LDA run on monoclinic ordered In0.25Ga0.75Se (space group No. 8) finished: hole mass (harmonic mean over directions) = 0.173 m_e
PBE+D3(BJ) run on Sn4Se5S3 (space group Cm) finished: hole mass (harmonic mean over directions) = 0.769 m_e
r2SCAN run on HfPbSi4N8 (space group P1) finished: hole mass (harmonic mean over directions) = 1.213 m_e
r²SCAN+rVV10 run on rhombohedral ordered Cd0.25Mg0.75S0.75Se0.25 (space group No. 160) finished: hole mass (harmonic mean over directions) = 0.624 m_e
PBEsol run on Y3LuO6 (space group Cm) finished: hole mass (harmonic mean over directions) = 0.868 m_e, shear modulus (Hill average) = 48.68 GPa, Young's modulus (Hill average) = 132.1 GPa, highest zone-centre vibration of the computed cell = 599.6 cm⁻¹, energy of mixing from Y2O3 and Lu2O3 in the P-3m1 structure = 1.298 meV/atom, Poisson's ratio (Hill average) = 0.357
PBE+D3(BJ) run on rhombohedral WSSe (space group No. 160), atomically thin sheet, thickness of 3 layers finished: hole mass (harmonic mean over directions) = 0.913 m_e
r2SCAN run on monoclinic ordered Sn0.5Si2Ge0.5N4 (space group No. 6) finished: hole mass (harmonic mean over directions) = 1.202 m_e, energy of mixing from SnGe5N8 and SnSi5N8 in the Pm structure = -16.32 meV/atom
PBE+rVV10L run on Cd4Mg3ZnTe8 (space group I-4m2) finished: hole mass (harmonic mean over directions) = 0.245 m_e
LDA run on monoclinic ordered InSe0.75S0.25 (space group No. 8), atomically thin sheet, 1L finished: hole mass (harmonic mean over directions) = 3.304 m_e
PBE+D3 run on triclinic In2Ga3AlAsP5 (space group No. 1) finished: hole mass (harmonic mean over directions) = 0.184 m_e
PW91 run on monoclinic ordered Cd0.5Zn0.5Se0.375Te0.625 (space group No. 6) finished: hole mass (harmonic mean over directions) = 0.177 m_e
PBEsol+U run on tetragonal ordered Mg0.25Cd0.5Zn0.25Se (space group No. 82) finished: hole mass (harmonic mean over directions) = 0.273 m_e
PBEsol run on monoclinic SrCaC2H4O6Cl2 (space group No. 8) (remark: doubtful) finished: hole mass (harmonic mean over directions) = 3.175 m_e
LDA run on monoclinic Ge5SiAsP5 (space group No. 8) finished: hole mass (harmonic mean over directions) = 0.270 m_e
LDA run on Hf3S5Se (space group R3), sheet, 1 layer finished: hole mass (harmonic mean over directions) = 0.216 m_e
LDA run on trigonal Pb2Sb3AsO12 (space group No. 149) finished: hole mass (harmonic mean over directions) = 0.667 m_e